Calculations on CdHgSeTe in P3m1 with Stillinger-Weber (force field) yield a C44 of 17.94 GPa, a VRH Poisson's ratio of 0.315, a longitudinal sound velocity vl (polycrystalline) of 3.233 km/s, a polycrystalline transverse sound velocity of 1.680 km/s and a θD from the mean sound velocity of 178.5 K. Calculations on CoIrSi in P6₃/mmc, hexagonal with SevenNet-l3i5 (machine-learned potential) yield a C44 of 85.27 GPa, a VRH Poisson's ratio of 0.384, a longitudinal sound velocity vl (polycrystalline) of 5.470 km/s, a polycrystalline transverse sound velocity of 2.371 km/s and a θD from the mean sound velocity of 344.7 K. With PET-OMat-S (machine-learned potential), we obtain for RbRhS₂ in R3̄m, rhombohedral a C44 of 30.93 GPa, a VRH Poisson's ratio of 0.271, a longitudinal sound velocity vl (polycrystalline) of 4.656 km/s, a polycrystalline transverse sound velocity of 2.609 km/s and a θD from the mean sound velocity of 311.1 K. Calculations on ScGaF₆ in R3̄, rhombohedral with SevenNet-l3i5 (machine-learned potential) yield a C44 of 41.24 GPa, a VRH Poisson's ratio of 0.015, a longitudinal sound velocity vl (polycrystalline) of 4.433 km/s, a polycrystalline transverse sound velocity of 3.111 km/s and a θD from the mean sound velocity of 412.9 K.